Calculated properties

one H2S molecule on free-standing monolayer h-BN with a six-atom hole (one ring) whose 6 rim atoms each carry one H, at the transition state for passing through
functional: r²SCAN+rVV10
adsorbate harmonic frequency with the sheet frozen (7th highest mode): 220 cm^-1
adsorbate harmonic frequency with the sheet frozen (8th highest mode): 141 cm^-1